Computed values

[rVV10] LuHBrI (P63mc): bulk modulus = 31 GPa
[PET-OMat-S (machine-learned potential)] GaMoNbTi (P4mm): bulk modulus = 154 GPa
[HSE12s] AlIr2ZrCa (I-4m2): bulk modulus = 129 GPa
[DFT (PBEsol)] Sn5Al6 (R-3c): bulk modulus = 55 GPa
[DFT (PBEsol)] BiLu2PO8 (C2): bulk modulus = 156 GPa
[DFT (PBEsol)] AlSc2P (Cmcm): bulk modulus = 85 GPa
[PET-OMAD-S (machine-learned potential)] Tl2ZnSe4 (P-42m): bulk modulus = 33 GPa
[DFT (PBEsol)] Sc3Sb2Se (P-3m1): bulk modulus = 77 GPa
[MACE-MPA-0 (machine-learned potential)] Ba2Ag (I4/mmm): bulk modulus = 15 GPa
[DFT (PBEsol)] AuVZr2N (P4/mmm): bulk modulus = 191 GPa
[SevenNet-l3i5 (machine-learned potential)] TiZrGe (I4/mmm): bulk modulus = 123 GPa
[DFT (PBEsol)] NbV4Ge (Cmmm): bulk modulus = 192 GPa
[PET-OMat-S (machine-learned potential)] CsZnSb (R3m): bulk modulus = 19 GPa
[rVV10] Sc2SiGeS6 (R3): bulk modulus = 37 GPa
[DFT (PBEsol)] GaYN2 (P-4m2): bulk modulus = 137 GPa
[PET-OMat-S (machine-learned potential)] BaY2Si6 (R-3m): bulk modulus = 65 GPa
[PET-OMAD-S (machine-learned potential)] Zn2MgSSe2 (I-4m2): bulk modulus = 60 GPa
[PET-OMAD-S (machine-learned potential)] BeSiBi2 (I-42d): bulk modulus = 52 GPa
[PET-OMat-S (machine-learned potential)] NbVNi2 (Imma): bulk modulus = 183 GPa
[r2SCAN meta-GGA] GaIr3 (I4/mcm): bulk modulus = 301 GPa
[DFT (PBEsol)] Al5Cu (I4/mcm): bulk modulus = 88 GPa
[DFT (PBEsol)] CoKSe2 (R3m): bulk modulus = 60 GPa
[PET-OMAD-S (machine-learned potential)] YLa (P4/mmm): bulk modulus = 30 GPa
[PET-OMAD-S+D3(BJ) (machine-learned potential)] PtBr3I (C2/m): bulk modulus = 36 GPa
[HSE06 hybrid DFT] Ba2Cd2Au4ZnAg (C222): bulk modulus = 52 GPa
[MACE-MPA-0 (machine-learned potential)] Nb3HfS6 (R-3): bulk modulus = 48 GPa
[PET-OMat-S (machine-learned potential)] SrHfNb2O8 (P-3m1): bulk modulus = 69 GPa
[vdW-DF] NaGeSb (R3m): bulk modulus = 25 GPa
[DFT-LDA] B2 ScZn (Pm-3m): bulk modulus = 92 GPa
[DFT (PBEsol)] Al3CuAs2Se2 (P-4m2): bulk modulus = 73 GPa
[DFT (PBEsol)] V2W (Fd-3m): bulk modulus = 253 GPa
[DFT (PBEsol)] Pd4TeSe7 (P3m1): bulk modulus = 76 GPa